## Si–Cl bond rupture by F⁻(aq) in the post-halogen-etch silicon model cluster Si(SiH3)3–Cl, no further explicit waters, etchant at 1 mol/L, direct path with no adduct
PBE0-D3(BJ)/SMD//B3LYP-D4 results
remark: this method missed its lab check; rough, as its top isn't a saddle; with so few waters the separated reactants lie too high, so the etchant seems too reactive
Gibbs free energy of activation ΔG‡ at 25 °C for the greatest climb from the reactants or any previously reached minimum: 24.0 kJ/mol
per-bond log10 TST rate (rate in s⁻¹) for 1 M etchant at T = 25 °C: 8.6

## the aqueous cleavage of the Zr-O bond of Zr(OH)3-OZr(OH)3 (a cluster model of ZrO2) by HCl, 3 further explicit waters, etchant at 1 mol/L, its parts already together, a path on which the metal first binds the new group
r2SCAN-D4/SMD//B3LYP-D4 results
remark: this method missed its lab check; the metal has fewer neighbors than in many solids, so may react far more easily than its film; the metal may hold too few waters; ωB97M-V's barriers on metals are below measured ones; forms with a further bridge, which can be much lower, were left out
Gibbs free energy of activation ΔG‡ at 25 °C for the greatest climb from the reactants or any previously reached minimum: 44.1 kJ/mol
log10 of the reaction rate per bond in 1/s from the Eyring equation at 25 °C with the preassociated etchant complex at 1 M: 5.1

## aqueous-phase reaction in which H2O2 oxidizes the Si-H bond of a Si(SiH3)(SnH3)(OH)-H cluster used to model SiGeSn, 3 further explicit waters, etchant at 1 mol/L, one-step oxidation
r2SCAN-D4/SMD//B3LYP-D4 results
remark: this method missed its lab check; B3LYP-D4 and ωB97M-V disagree, so the saddle may be misplaced; a lower path may exist
Gibbs free energy of activation ΔG‡ at 25 °C for the greatest climb from the reactants or any previously reached minimum: 81.9 kJ/mol
per-bond log10 TST rate (rate in s⁻¹) for 1 M etchant at T = 25 °C: -1.6

## reaction of Si(SiH3)F2-SiH3 (a silicon cluster model) with H3O⁺ in water that hydrolyzes the Si–Si bond, 3 further explicit waters, etchant at 1 mol/L, direct path with no adduct
PBE0-D3(BJ)/SMD//B3LYP-D4 results
remark: this method missed its lab check; probably too high, as the hydronium must stay beside the bond
Gibbs free energy of activation ΔG‡ at 25 °C for the greatest climb from the reactants or any previously reached minimum: 152.2 kJ/mol
per-bond log10 TST rate (rate in s⁻¹) for 1 M etchant at T = 25 °C: -13.9

## cleavage of the Si–Si bond in the Si cluster model SiH2(OH)-SiH(SiH3)2 by HF in water, 3 further explicit waters, etchant at 1 mol/L, associative path
ωB97M-V/SMD//B3LYP-D4 results
remark: this method missed its lab check
Gibbs free energy of activation ΔG‡ at 25 °C for the greatest climb from the reactants or any previously reached minimum: 64.8 kJ/mol
per-bond log10 TST rate (rate in s⁻¹) for 1 M etchant at T = 25 °C: 1.4
log10 k_Eyring (second order, per bond, k in L mol⁻¹ s⁻¹, dilute limit, 25 °C): 1.4

## wet-etch step in which HBr in water breaks the In-As bond of the InAs cluster model InCl2(H2O)-AsH2, 3 further explicit waters, etchant at 1 mol/L, its parts already together, a path on which the metal first binds the new group
ωB97M-V/SMD//B3LYP-D4 results
remark: this method missed its lab check; the metal has fewer neighbors than in many solids, so may react far more easily than its film; the metal may hold too few waters; ωB97M-V's barriers on metals are below measured ones
Gibbs free energy of activation ΔG‡ at 25 °C for the greatest climb from the reactants or any previously reached minimum: 50.8 kJ/mol
log10 of the reaction rate per bond in 1/s from the Eyring equation at 25 °C with the preassociated etchant complex at 1 M: 3.9

## the aqueous cleavage of the Si-N bond of Si(NH2)2F-NH2 (a cluster model of silicon nitride) by water (helped by H3PO4), 3 further explicit waters, etchant at 1 mol/L, an alternative to the lowest path found, associative path
r2SCAN-D4/SMD//B3LYP-D4 results
remark: this method missed its lab check; ωB97M-V's Si-N barriers are far below those from measured etch rates
Gibbs free energy of activation ΔG‡ at 25 °C for the greatest climb from the reactants or any previously reached minimum: 98.5 kJ/mol

## scission of the Si-N bond of Si(NH2)2F-NHSiH3 (a Si3N4 model cluster) by HF2⁻ in aqueous solution, no further explicit waters, etchant at 1 mol/L, associative path
ωB97M-V/C-PCM//B3LYP-D4 results
remark: this method missed its lab check; probably overstates the barrier, as another protonated group would leave first; with so few waters the separated reactants lie too high, so the etchant seems too reactive; ωB97M-V's Si-N barriers are far below those from measured etch rates
largest free energy barrier at 25 °C measured from the reactants or any preceding on- or off-pathway minimum: 46.4 kJ/mol
per-bond log10 TST rate (rate in s⁻¹) for 1 M etchant at T = 25 °C: 4.7

## the aqueous cleavage of the Si-O bond of Si(CH2Cl)(OH)2-OSiH3 (a cluster model of a low-k film or a silane's monolayer) by acid hydrolysis with H3O⁺, 3 further explicit waters, etchant at 1 mol/L, associative path
ωB97M-V/C-PCM//B3LYP-D4 results
remark: this method missed its lab check; probably too high, as the hydronium must stay beside the bond
Gibbs free energy of activation ΔG‡ at 25 °C for the greatest climb from the reactants or any previously reached minimum: 92.8 kJ/mol
per-bond log10 TST rate (rate in s⁻¹) for 1 M etchant at T = 25 °C: -3.5

## the aqueous cleavage of the In-O bond of In(OH)2(H2O)-OIn(OH)2(H2O) (a cluster model of In2O3) by H3PO4, 3 further explicit waters, etchant at 1 mol/L, a path on which the metal first binds the new group
PBE0-D3(BJ)/SMD//B3LYP-D4 results
remark: this method missed its lab check; the metal has fewer neighbors than in many solids, so may react far more easily than its film; the metal may hold too few waters; ωB97M-V's barriers on metals are below measured ones; forms with a further bridge, which can be much lower, were left out
Gibbs free energy of activation ΔG‡ at 25 °C for the greatest climb from the reactants or any previously reached minimum: 28.5 kJ/mol
per-bond log10 TST rate (rate in s⁻¹) for 1 M etchant at T = 25 °C: 7.8

## wet-etch step in which HCl in water breaks the Si-O bond of the SiO2 cluster model Si(OSiH3)2F-OSiH3, 3 further explicit waters, etchant at 1 mol/L, its parts already together, associative path
PBE0-D3(BJ)/SMD//B3LYP-D4 results
remark: this method missed its lab check
Gibbs free energy of activation ΔG‡ at 25 °C for the greatest climb from the reactants or any previously reached minimum: 97.2 kJ/mol
log10 of the reaction rate per bond in 1/s from the Eyring equation at 25 °C with the preassociated etchant complex at 1 M: -4.2

## the aqueous cleavage of the Si-O bond of SiF3-OSi(CH3)3 (a cluster model of a silylated oxide or low-k film) by HF with H3O⁺, 3 further explicit waters, etchant at 1 mol/L, its parts already together, associative path
LC-ωPBE-D3(BJ)/SMD//B3LYP-D4 results
remark: this method missed its lab check
Gibbs free energy of activation ΔG‡ at 25 °C for the greatest climb from the reactants or any previously reached minimum: 59.5 kJ/mol
log10 of the reaction rate per bond in 1/s from the Eyring equation at 25 °C with the preassociated etchant complex at 1 M: 2.4